Simulation summary

| compound | symmetry | theory | volume per atom [Å³ per atom] |
|---|---|---|---|
| tetragonal RhAu$_2$Zn$_3$ | P4/mmm, No. 123 | GGA-PBEsol | 15 |
| monoclinic Y$_6$Ga$_6$Se$_2$S | C2/m, No. 12 | PET-MAD-S 1.6 (machine-learned potential) | 22 |
| tetragonal La$_2$IrPd | P4/mmm, No. 123 | GGA-PBEsol | 23 |
| Co2WSi2 | Fmmm | r²SCAN | 12 |
| orthorhombic ordered Sn$_{0.625}$Ge$_{0.375}$O | Pmm2, No. 25 | rev-vdW-DF2 | 17 |
| monoclinic BaSr$_3$Cu$_2$O$_6$ | C2, No. 5 | MACE-MPA-0 (machine-learned potential) | 16 |
| Fe2CoNiGe8 | Immm | r²SCAN | 17 |
| monoclinic Ba$_2$BiNbO$_6$ | C2/m, No. 12 | r2SCAN+rVV10 | 16 |